magnesium- and hafnium-codoped wurtzite GaN, with 8.33% and 8.33% of cation sites occupied, respectively, stress-free, one quasi-random Ga40Mg4Hf4N48 cell / HSE06 (remark: not checked against measurements) / thickness-mode electromechanical coupling coefficient kt²: 4.3 %
wurtzite-type AlN with scandium substituted on 27.1% of the cation sites, stress-free, one quasi-random Al35Sc13N48 cell / r2SCAN+rVV10 (remark: this method missed its lab check) / thickness-mode electromechanical coupling coefficient kt²: 16.3 %
cation-deficient wurtzite Al0.83Sc0.17N with 2.08% of cation sites vacant to compensate O on 6.25% of anion sites, stress-free, one quasi-random Al39Sc8N45O3 cell / PBEsol (remark: the same calculation in r2SCAN+rVV10 missed its lab check) / thickness-mode electromechanical coupling coefficient kt²: 16.6 %
wurtzite GaN with 2.08% of the anions replaced by As, stress-free, Ga48N47As cell / PBEsol (remark: not checked against measurements) / thickness-mode electromechanical coupling coefficient kt²: 1.3 %
wurtzite ZnO with Na on 4.17% of the cation sites and Al on 4.17% of the cation sites, stress-free, one quasi-random Zn44Na2Al2O48 cell / PBEsol (remark: not checked against measurements) / thickness-mode electromechanical coupling coefficient kt²: 7.1 %
wurtzite Al0.75Sc0.25N with B on 12.5% of the cation sites, stress-free, one quasi-random Al30Sc12B6N48 cell / r2SCAN (remark: the same calculation in r2SCAN+rVV10 missed its lab check) / thickness-mode electromechanical coupling coefficient kt²: 19.8 %
magnesium- and vanadium-codoped wurtzite AlN, with 25% and 12.5% of cation sites occupied, respectively, stress-free, one quasi-random Al30Mg12V6N48 cell / HSE06 (remark: the same calculation in r2SCAN+rVV10 missed its lab check) / thickness-mode electromechanical coupling coefficient kt²: 8.5 %
wurtzite-type AlN with scandium substituted on 37.5% of the cation sites, stress-free, one quasi-random Al30Sc18N48 cell / PBEsol (remark: the same calculation in r2SCAN+rVV10 missed its lab check) / thickness-mode electromechanical coupling coefficient kt²: 27.1 %
wurtzite GaN with Sc on 8.33% of the cation sites, (0001) film at 0% biaxial strain, one quasi-random Ga44Sc4N48 cell / r2SCAN+rVV10 (remark: not checked against measurements) / thickness-mode electromechanical coupling coefficient kt²: 2.7 %
wurtzite GaN with Sc on 16.7% of the cation sites, with the dopants filling adjacent basal planes in turn, stress-free, Ga40Sc8N48 cell / HSE06 (remark: not checked against measurements) / thickness-mode electromechanical coupling coefficient kt²: 2.1 %
zinc- and hafnium-codoped wurtzite AlN, with 4.17% and 4.17% of cation sites occupied, respectively, stress-free, one quasi-random Al44Zn2Hf2N48 cell / r2SCAN (remark: the same calculation in r2SCAN+rVV10 missed its lab check) / thickness-mode electromechanical coupling coefficient kt²: 7.5 %
calcium- and zirconium-codoped wurtzite GaN, with 16.7% and 16.7% of cation sites occupied, respectively, stress-free, one quasi-random Ga32Ca8Zr8N48 cell / r2SCAN+rVV10 (remark: not checked against measurements) / thickness-mode electromechanical coupling coefficient kt²: 7.6 %
wurtzite-type Al0.75Sc0.25N with gallium substituted on 8.33% of the cation sites, (0001) film at +3% biaxial strain, one quasi-random Al32Sc12Ga4N48 cell / r2SCAN (remark: the same calculation in r2SCAN+rVV10 missed its lab check) / thickness-mode electromechanical coupling coefficient kt²: 27.0 %
gallium- and gadolinium-codoped wurtzite AlN, with 16.7% and 16.7% of cation sites occupied, respectively, stress-free, one quasi-random Al32Ga8Gd8N48 cell / HSE06 (remark: the same calculation in r2SCAN+rVV10 missed its lab check) / thickness-mode electromechanical coupling coefficient kt²: 6.9 %
wurtzite-type AlN with iron substituted on 4.17% of the cation sites, stress-free, one quasi-random Al46Fe2N48 cell / PBEsol (remark: the same calculation in r2SCAN+rVV10 missed its lab check) / thickness-mode electromechanical coupling coefficient kt²: 7.1 %
wurtzite Al0.67Sc0.33N with Y on 16.7% of the cation sites, (0001) film at 0% biaxial strain, one quasi-random Al24Sc16Y8N48 cell / LDA (remark: the same calculation in r2SCAN+rVV10 missed its lab check) / thickness-mode electromechanical coupling coefficient kt²: 33.2 %
wurtzite-type AlN with boron substituted on 4.17% of the cation sites, (0001) film at -3% biaxial strain, one quasi-random Al46B2N48 cell / r2SCAN+rVV10 (remark: this method missed its lab check) / thickness-mode electromechanical coupling coefficient kt²: 2.2 %
wurtzite AlN with B on 4.17% of the cation sites and Y on 4.17% of the cation sites, stress-free, one quasi-random Al44B2Y2N48 cell / r2SCAN (remark: the same calculation in r2SCAN+rVV10 missed its lab check) / thickness-mode electromechanical coupling coefficient kt²: 6.6 %
w-Zn0.67Mg0.33O with 4.17% Sc and 2.08% compensating vacancies on the cation sublattice, stress-free, one quasi-random Zn29Mg16Sc2O48 cell / LDA (remark: not checked against measurements; functionals disagree widely) / thickness-mode electromechanical coupling coefficient kt²: 19.2 %
wurtzite ZnO with Mg on 41.7% of the cation sites, stress-free, one quasi-random Zn28Mg20O48 cell / r2SCAN (remark: not checked against measurements) / thickness-mode electromechanical coupling coefficient kt²: 13.2 %
wurtzite-type Al0.83Sc0.17N with lutetium substituted on 12.5% of the cation sites, stress-free, one quasi-random Al34Sc8Lu6N48 cell / r2SCAN+rVV10 (remark: this method missed its lab check) / thickness-mode electromechanical coupling coefficient kt²: 17.5 %
wurtzite GaN with Zn on 6.25% of the cation sites and Mo on 2.08% of the cation sites, stress-free, one quasi-random Ga44Zn3MoN48 cell / HSE06 (remark: not checked against measurements) / thickness-mode electromechanical coupling coefficient kt²: 1.2 %
lithium- and phosphorus-codoped wurtzite AlN, with 8.33% and 8.33% of cation sites occupied, respectively, stress-free, one quasi-random Al40Li4P4N48 cell / LDA (remark: the same calculation in r2SCAN+rVV10 missed its lab check) / thickness-mode electromechanical coupling coefficient kt²: 7.0 %
zinc- and hafnium-codoped wurtzite AlN, with 8.33% and 8.33% of cation sites occupied, respectively, (0001) film at 0% biaxial strain, one quasi-random Al40Zn4Hf4N48 cell / r2SCAN (remark: the same calculation in r2SCAN+rVV10 missed its lab check) / thickness-mode electromechanical coupling coefficient kt²: 8.1 %
wurtzite-type AlN with lutetium substituted on 33.3% of the cation sites, (0001) film at -3% biaxial strain, one quasi-random Al32Lu16N48 cell / r2SCAN+rVV10 (remark: this method missed its lab check) / thickness-mode electromechanical coupling coefficient kt²: 5.8 %
wurtzite AlN with Mg on 16.7% of the cation sites and Sn on 16.7% of the cation sites, stress-free, one quasi-random Al32Mg8Sn8N48 cell / LDA (remark: the same calculation in r2SCAN+rVV10 missed its lab check) / thickness-mode electromechanical coupling coefficient kt²: 8.6 %
wurtzite-type ZnO with strontium substituted on 4.17% of the cation sites, stress-free, one quasi-random Zn46Sr2O48 cell / HSE06 (remark: not checked against measurements) / thickness-mode electromechanical coupling coefficient kt²: 7.9 %
AlN (wurtzite), Y content 8.33% of all cation sites, Y in alternate (0001) layers only, stress-free, Al44Y4N48 cell / HSE06 (remark: the same calculation in r2SCAN+rVV10 missed its lab check) / thickness-mode electromechanical coupling coefficient kt²: 8.2 %
wurtzite-type Ga0.75Sc0.25N with lutetium substituted on 2.08% of the cation sites, stress-free, one quasi-random Ga35Sc12LuN48 cell / HSE06 (remark: not checked against measurements) / thickness-mode electromechanical coupling coefficient kt²: 7.3 %
calcium- and hafnium-codoped wurtzite AlN, with 8.33% and 8.33% of cation sites occupied, respectively, (0001) film at -2% biaxial strain, one quasi-random Al40Ca4Hf4N48 cell / PBEsol (remark: the same calculation in r2SCAN+rVV10 missed its lab check) / thickness-mode electromechanical coupling coefficient kt²: 5.4 %
wurtzite GaN with Sc on 58.3% of the cation sites, stress-free, one quasi-random Sc28Ga20N48 cell / r2SCAN+rVV10 (remark: not checked against measurements) / thickness-mode electromechanical coupling coefficient kt²: 43.8 %
wurtzite-type AlN with erbium substituted on 50% of the cation sites, stress-free, one quasi-random Al24Er24N48 cell / PBEsol (remark: the same calculation in r2SCAN+rVV10 missed its lab check) / thickness-mode electromechanical coupling coefficient kt²: 25.2 %